## Zr3TiFe8 in R3m
PBEsol+DMFT at 600 K with a fixed double counting results
smaller of the magnetic-ion shares of the valence and conduction band edge states in DMFT, taken as 0 when no gap exists or a wide band sets it: 0.00 %
mean long-time local moment on iron in dynamical mean-field theory: 0.98 μ_B

## antifluorite sodium selenide in No. 225
r2SCAN+rVV10 results
density: 2.70 g cm⁻³
signed distance to the hull of all other phases (positive above): -229 meV atom⁻¹
cohesive energy of the solid: 2.91 eV per atom
expt.: density 2.625 g/cm³ (C1), cohesive energy 2.72 eV per atom (heats of formation)

## Bi3LuO6 in No. 148
r2SCAN results
cell volume per atom: 16.9 Å³/atom

## Y3GeSe2 (010) in No. 71
r2SCAN results
vacuum work function: 2.86 eV